First-principles data

- Nb4C3 (R3m): r2SCAN average imaginary part of the interband relative permittivity (800–2500 nm) 46
- titanium cadmium carbide (Ti2CdC) (P6_3/mmc): r2SCAN average imaginary part of the interband relative permittivity (800–2500 nm) 23
- YRh2Zn2 (P4/mbm): r2SCAN average imaginary part of the interband relative permittivity (800–2500 nm) 26
- Pd14AgSn (P4/mmm): r2SCAN average imaginary part of the interband relative permittivity (800–2500 nm) 53
- PdAsS (Pca21): r2SCAN average imaginary part of the interband relative permittivity (800–2500 nm) 20
- Y2N (P-3m1): r2SCAN+rVV10 average imaginary part of the interband relative permittivity (800–2500 nm) 16
- ordered Sr0.5Ca0.5MgIn (P-3m1): r2SCAN average imaginary part of the interband relative permittivity (800–2500 nm) 30
- intermetallic Nb3Ru2Ir (Cmmm): r2SCAN average imaginary part of the interband relative permittivity (800–2500 nm) 19
- Ti3AlO (Cmcm): r2SCAN average imaginary part of the interband relative permittivity (800–2500 nm) 34
- intermetallic CoPt4Cu2 (Cmmm): r2SCAN average imaginary part of the interband relative permittivity (800–2500 nm) 60
- calcium iron ruthenium boride (CaFeRuB2) (I-4m2): r2SCAN average imaginary part of the interband relative permittivity (800–2500 nm) 24
- intermetallic LaMgCoAl2 (P4/mmm): r2SCAN average imaginary part of the interband relative permittivity (800–2500 nm) 23
- intermetallic Mg3MnAu4 (P4/mmm): r2SCAN average imaginary part of the interband relative permittivity (800–2500 nm) 37
- La2Ir4CuSi3 (P-4m2): r2SCAN average imaginary part of the interband relative permittivity (800–2500 nm) 30
- Zr2SnGeTe2 (P-4m2): r2SCAN average imaginary part of the interband relative permittivity (800–2500 nm) 12
- intermetallic Co3IrGa4 (I4/mmm): r2SCAN average imaginary part of the interband relative permittivity (800–2500 nm) 23
- SrRhBi2 (Immm): r2SCAN+rVV10 average imaginary part of the interband relative permittivity (800–2500 nm) 27
- intermetallic Pt6AuAl (P4/mmm): r2SCAN average imaginary part of the interband relative permittivity (800–2500 nm) 47
- ordered VW0.8Mo0.2 (P4/mmm): r2SCAN average imaginary part of the interband relative permittivity (800–2500 nm) 27
- Am2ON (R-3m): r2SCAN average imaginary part of the interband relative permittivity (800–2500 nm) 8.4
- TiCo5Ga2 (I4/mmm): r2SCAN average imaginary part of the interband relative permittivity (800–2500 nm) 33
- ordered Y3GeTe0.5S1.5 (C2/m): r2SCAN average imaginary part of the interband relative permittivity (800–2500 nm) 8.3
- scandium rhodium palladium phosphide (Sc3Rh5Pd2P2) (I4/mmm): r2SCAN average imaginary part of the interband relative permittivity (800–2500 nm) 30
- Ba2GaAl2 (C2/m): r2SCAN average imaginary part of the interband relative permittivity (800–2500 nm) 22
- ordered LaMg1.5Zn0.5 (R-3m): r2SCAN average imaginary part of the interband relative permittivity (800–2500 nm) 52
- zirconium manganese antimonide (ZrMnSb2) (P-3m1): r2SCAN average imaginary part of the interband relative permittivity (800–2500 nm) 18
- YZrB4 (Immm): r2SCAN average imaginary part of the interband relative permittivity (800–2500 nm) 9.6
- scandium tin sulfide (Sc5SnS4) (I4/m): r2SCAN average imaginary part of the interband relative permittivity (800–2500 nm) 11
- intermetallic Ba2RuPdGa6 (R-3m): r2SCAN average imaginary part of the interband relative permittivity (800–2500 nm) 36
- intermetallic YbHg3 (P6_3/mmc): r2SCAN average imaginary part of the interband relative permittivity (800–2500 nm) 52
- BaHf2N3 (Immm): r2SCAN average imaginary part of the interband relative permittivity (800–2500 nm) 4.9
- platinum boride (Pt4B) (Ccce): r2SCAN average imaginary part of the interband relative permittivity (800–2500 nm) 35